Fe2Ti3O8 (space group C2/m, No. 12) by DFT-r2SCAN => density 4.546 g/cm³, mean distance to the nearest neighbour 1.954 Å, lattice constant a 9.297 Å, lattice constant b 5.942 Å, lattice constant c 5.080 Å, β of the conventional cell 93.95 °
ScNi2TaO6 (space group R3, No. 146) by DFT-r2SCAN => shear modulus (Hill average) 81.87 GPa, Young's modulus (Hill average) 215.2 GPa, elastic constant C11 302.5 GPa, elastic constant C12 143.6 GPa, elastic constant C13 140.6 GPa